non-crystalline 74ZnO–14SiO₂–12WO₃ (mol%) | r2SCAN+rVV10 (remark: a learned potential made the glass) | harmonic vibrational heat capacity per unit mass at 100 K 0.217 J/g·K | harmonic vibrational heat capacity per unit mass at 150 K 0.306 J/g·K | harmonic vibrational heat capacity per unit mass at 200 K 0.374 J/g·K | harmonic vibrational heat capacity per unit mass at 250 K 0.424 J/g·K | harmonic vibrational heat capacity per unit mass at 300 K 0.463 J/g·K | harmonic vibrational heat capacity per unit mass at 400 K 0.514 J/g·K
non-crystalline Mg₁₄.₂₉Al₂₈.₅₇O₅₇.₁₄, vacant O site, mean value for the sites sampled | r²SCAN (remark: the same calculation in HSE06 failed its lab check; a learned potential made the glass) | (+2/+1) double donor level above the valence band 3.00 eV | (+1/0) donor level above the valence band 2.55 eV | (0/-1) acceptor level above the valence band 4.54 eV | (-1/-2) double acceptor level above the valence band 4.28 eV | (+2/0) transition level above the valence band 2.78 eV | (0/-2) transition level above the valence band 4.41 eV
amorphous Al74Si26 oxide | r2SCAN+rVV10 (remark: a learned potential made the glass; this method failed its lab check; its conductivities tend to be low) | Allen–Feldman κ at 600 K 1.50 W m⁻¹ K⁻¹
non-crystalline Si₄₀N₄₀O₂₀, Pt dopant on a Si site | HSE (remark: this method failed its lab check in oxides; a learned potential made the glass; the carrier often lies away from the defect) | site-to-site standard deviation of the ε(+1/0) transition level relative to the valence band maximum 0.38 eV
non-crystalline As₁₁Te₅₉Se₃₀ | r2SCAN+rVV10 (remark: a learned potential made the glass) | dens. 5.24 g/cm^3
non-crystalline 65.2ZnO–12.4Ga₂O₃–22.5WO₃ (mol%) | r2SCAN+rVV10 (remark: a learned potential made the glass) | dens. 5.75 g/cm^3
non-crystalline Al₀.₇₅Si₀.₂₅O₁.₃₇₁N₀.₁₆₉ | r²SCAN (remark: a learned potential made the glass) | static k value 7.548
non-crystalline 65.4SiO₂–15.1B₂O₃–10.7P₂O₅–8.8ZnO (mol%) | r2SCAN+rVV10 (remark: a learned potential made the glass; this method failed its lab check; its conductivities tend to be low) | Allen–Feldman κ at 100 K 0.380 W m⁻¹ K⁻¹ | Allen–Feldman κ at 150 K 0.511 W m⁻¹ K⁻¹ | Allen–Feldman κ at 200 K 0.604 W m⁻¹ K⁻¹ | Allen–Feldman κ at 250 K 0.674 W m⁻¹ K⁻¹ | Allen–Feldman κ at 400 K 0.803 W m⁻¹ K⁻¹ | Allen–Feldman κ at 500 K 0.853 W m⁻¹ K⁻¹